Formula  Symmetry  Case  Method  Result
LaAlO<sub>3</sub>  I4/mcm  -3% uniaxial strain parallel to [001]  PBE  strain energy 8.408 meV/atom; stress along the uniaxial loading direction (positive for tension) -8.109 GPa
Ruddlesden-Popper Sr2HfO4  I4/mmm  -  PBEsol  calculated bandgap 3.61 eV
gamma-TiCu  -  pressurized to 2 GPa  PBEsol  calculated bandgap 0.00 eV
beta-Ag<sub>2</sub>Te  P2<sub>1</sub>/c  -  PBEsol  minimum distance from Ag to its nearest neighbors 2.816 angstrom; maximum first-shell Ag–neighbour separation r<sub>max</sub> 3.107 angstrom